First-principles data

Task: estimate the r²SCAN+rVV10 result for lone Bi atom on a one-layer-thick, defect-free h-BN membrane without a substrate (relaxed adsorbed position, 72 atoms per periodic cell of the sheet).
Answer: highest filled level relative to the vacuum (on the atom's side) -5.32 eV and lowest empty level relative to the vacuum (on the atom's side) -2.78 eV

Q: What does HSE06 on r²SCAN geometries give for an In atom (bonded to 6 O at 2.11 to 2.27 Å) in amorphous In-Zn oxide (In:Zn = 2:1) (defect-free, quenched sample 1) (remark: such values missed their lab check, which had only other elements; a learned potential made the glass)?
A: The quadrupole coupling C_Q of ¹¹⁵In is 201 MHz.

Q: What does r²SCAN on r²SCAN+rVV10 geometries give for a surface O atom (bonded to Si, and to B of the adsorbate; 0.3 Å below the adsorbate-free surface's top heavy atom) beside the adsorbed product of the step O-H* + B2H6 → O-B2H5* + H2 on α-cristobalite SiO₂(101) surface with 4.9 single silanol groups per nm² (surface coverage 0.61 nm⁻²) (remark: the product may have lower forms)?
A: The Bader charge of O (ground state) is -1.61 e and the Bader charge of O (with the core hole, counting its charge) is -0.91 e.

Task: estimate the HSE06 ΔSCF on r²SCAN+rVV10 geometries result for an I atom (no bond to the surface; accepting 3 H bonds from N) of reacted HI (split into I (with no bond to the surface) and H (on N)) on β-Si3N4(0001) with 6.0 NH2 and 6.0 NH per nm² (coverage 0.67 per nm²) (remark: its lab check passed, but had no case like this; other products may be lower).
Answer: core-level I 3d5/2 binding energy (from the vacuum level of the adsorbate-free surface, calibrated to one measured line) 621.76 eV

Task: estimate the r²SCAN+rVV10 result for a freestanding Hf₀.₅Zr₀.₅O₂ membrane with (110) faces and 8 cation layers, derived from the monoclinic P21/c polymorph (cations ordered in alternating Hf and Zr planes, 2 H₂O per surface, in-plane cell area 38 Å²) (remark: not checked against measurements).
Answer: mean bond length of O bound to 3 cations (at the surface) 2.10 Å, mean Bader charge of O bound to 3 cations (at the surface) -1.31 e, mean bond length of OH bound to 1 cation (at the surface) 2.08 Å, mean Bader charge of OH bound to 1 cation (at the surface) -0.70 e, mean bond length of OH bound to 2 cations (at the surface) 2.19 Å and mean Bader charge of OH bound to 2 cations (at the surface) -0.70 e

Q: What does HSE06 on r²SCAN+rVV10 geometries give for monoclinic (P21/c) Hf0.5Zr0.5O2 with uncompensated vacancies on 1.56% of the O sites (clamped to the polar phase's (111) plane at 0% biaxial strain, in its own lowest orientation, one quasi-random Hf16Zr16O63 cell) (remark: not checked against measurements; the monoclinic phase is strongly distorted)?
A: The calculated band gap (counting any defect levels) is 2.42 eV.

Q: What does r²SCAN on r²SCAN+rVV10 geometries give for an O atom (bonded to H and C, and to Si of the surface) of intact adsorbed CF3COOH on Si-terminated bare CoSi₂(111) surface (outermost trilayer Si-Co-Si) (surface coverage 0.91 nm⁻²) (remark: at best metastable, as a reacted form is lower)?
A: The Bader charge of O (ground state) is -1.25 e, the Bader charge of O (with the core hole, counting its charge) is -0.81 e and the adsorbate's gain of Bader electrons with the core hole (which overstates the charge transfer) is 0.45.

Q: What does HSE06 ΔSCF on r²SCAN geometries give for an In atom (with a share of the trapped electrons; neighbours O at 2.12, 2.15, 2.26 and 2.54 Å; nearest metal Zn at 2.72 Å; 1.92 Å from the defect) at an O vacancy (charge 0; the missing O was bonded to 2 In and 1 Zn; nearest metals Zn at 1.7 Å, In at 1.9 Å, In at 2.4 Å, Zn at 2.9 Å and Zn at 3.1 Å) in amorphous InGaZnO₄ quenched at 270 K/ps (remark: not checked against measurements; a learned potential made the glass)?
A: The core-level In 3d binding-energy shift (relative to its element's mean in the defect-free film) is -0.51 eV.